[r2SCAN on HSE06 geometries] 2H-AlN, Si-Ge pair (Si_Al–Ge_Al), charge -1, spin 1/2, about Cs symmetry, nucleus: Al with 4 N at 1.87 to 1.90 Å, 5.12 Å from the atom with the most spin, mean of 2 alike (remark: this charge is never the stable one): quadrupole coupling constant C_Q(²⁷Al) = 2.10 MHz, spin density integrated over the atom's Voronoi cell = 0.006 electrons
[DD-PBE0 on HSE06 geometries] HfO2 [Pca21], N-Al pair (N_O–Al_Hf), charge -1, spin 1/2, on the O site with 3 Hf at a mean 2.10 Å, about C1 symmetry, nucleus: Al with 5 O at 1.92 to 2.09 Å and 1 N at 1.97 Å, part of the defect, 1.97 Å from the atom with the most spin (remark: the electron may be partly the host's own): quadrupole coupling constant C_Q(²⁷Al) = -6.80 MHz, spin density integrated over the atom's Voronoi cell = -0.003 electrons
[r2SCAN on HSE06 geometries] alpha-Al2O3 [R-3c], Mg on Al's site next to N on O's site, charge 0, spin 1, about C1 symmetry, nucleus: Al with 5 O at 1.83 to 1.96 Å and 1 N at 1.93 Å, 1.93 Å from the atom with the most spin: quadrupole coupling constant C_Q(²⁷Al) = -3.74 MHz, spin density integrated over the atom's Voronoi cell = -0.001 electrons
[HSE06] HfSiO4 [I41/amd], Al on Si's site next to Si on Hf's site, charge -2, spin 1/2, about C1 symmetry, nucleus: Al with 4 O at 1.72 to 1.75 Å, part of the defect, 3.34 Å from the atom with the most spin: quadrupole coupling constant C_Q(²⁷Al) = -9.32 MHz, asymmetry parameter η = 0.53, spin density integrated over the atom's Voronoi cell = 0.002 electrons, p contribution to the site's PAW-sphere spin magnetisation = 0.001 electrons, d-projected spin magnetization within the atom's PAW sphere = 0.001 electrons
[r2SCAN on HSE06 geometries] monoclinic ZrO2, Al-Al pair (Al_Zr–Al_Zr), charge -1, spin 1/2, about C1 symmetry, nucleus: Al with 4 O at 1.84 to 1.88 Å, part of the defect, 2.65 Å from the atom with the most spin (remark: this charge is never the stable one): quadrupole coupling constant C_Q(²⁷Al) = 9.76 MHz, spin density integrated over the atom's Voronoi cell = -0.006 electrons
[HSE06] Ge-I, N-Al pair (N_Ge–Al_Ge), at the measured lattice, charge -1, spin 1/2, about Cs symmetry, nucleus: Al with 1 N at 1.90 Å and 3 Ge at 2.49 to 2.54 Å, part of the defect, 3.61 Å from the atom with the most spin (remark: this charge is never the stable one): quadrupole coupling constant C_Q(²⁷Al) = -6.38 MHz, asymmetry parameter η = 0.41, spin density integrated over the atom's Voronoi cell = 0.009 electrons, integrated s spin density inside the atomic PAW sphere = -0.001 electrons